AlFeRu₂ [Fm3̄m] (+1.6% equibiaxial strain in (110)) was studied in TM (remark: not the ground state), where its net spin moment equals 0.78 Bohr magnetons per atom. FeO₆Sc₂V [R3] (ε_biax = -2.4% in the (0001) plane, all other strains zero) was studied in rMS-RPBEl, where its net spin moment equals 0.42 Bohr magnetons per atom. Within HSE06+D3(BJ), SSeV [Pm] is found to have a net spin moment of 0.35 Bohr magnetons per atom. Mn₂SiV [P4/mmm] (+3% equibiaxial strain in (001)) was studied in vdW-DF2, where its net spin moment equals 0.23 Bohr magnetons per atom.